Simulation summary

Task: estimate the r2SCAN+rVV10 result for a neutral Hf self-interstitial in Ni2Hf3Si3 (Cmcm, orthorhombic) (48-atom cell).
Answer: density of states within about 0.4 eV of the Fermi level 0.446 states/eV per atom

Q: What does PBE0@PBE give for the (100) face of HZO (HfZrO4) (Pmmn, orthorhombic) (5.3 Å film)?
A: The theoretical band gap is 4.98 eV.

Q: What does PBE give for a Ga3In2As5(100) slab (C2, monoclinic) (13.8 Å film)?
A: The theoretical smallest direct gap is 0.881 eV.
Experimentally, Ga0.6In0.4As (alloy, F-43m) has a band gap of 0.9 eV (polycrystal, direct, n-type, extrapolated to 0 K, optical absorption).

Task: estimate the r2SCAN+rVV10 result for a GaInS3(001) slab (C2/m, monoclinic) (14.0 Å film).
Answer: electron affinity 5.73 eV

Task: estimate the PBE0 result for Al substituting for Cd (site 2 of 3) in Cd3Zn3S4Se2 (P3m1) (1 in 9).
Answer: theoretical widest gap near the Fermi level 2.088 eV and theoretical gap between filled and empty levels 0.000 eV

Task: estimate the r2SCAN result for the (11-20) surface of MgCdS2 (P3m1) (8.2 Å film).
Answer: theoretical band gap 2.93 eV

Task: estimate the PBEsol result for NiAs2O4 (P4_2/mbc, tetragonal).
Answer: lattice constant a 8.156 Å and lattice constant c 5.660 Å
Experimentally, it has a = 8.22, c = 5.62 Å (Pb3O4 type).

Task: estimate the PBEsol result for an AlGa2In2P5(010) slab (Imm2, orthorhombic) (4.0 Å film).
Answer: ionization potential 5.41 eV

Task: estimate the revTPSS result for an Al4P2AsSb(11-20) slab (R3m, rhombohedral) (8.1 Å film).
Answer: ionization potential 5.22 eV

Q: What does PBE give for a neutral Sn vacancy in SnSi7 (Pmm2) (32-atom cell)?
A: The theoretical gap between filled and empty levels is 0.000 eV.

Q: What does r2SCAN+rVV10 give for an isolated sheet of Sb2SeTe2 (R3m, rhombohedral) (2 layers) (remark: doubtful)?
A: The ionization potential is 4.52 eV.

Task: estimate the LDA result for B incorporated on the C sublattice (next to 4 V and 2 Zr) in VZrC2 (P4/mmm, tetragonal) (1 in 16).
Answer: lattice constant a 3.128 Å, lattice constant c 4.360 Å, mean distance from the doped site to its 6 nearest neighbours 2.244 Å and change in volume per atom 0.534 %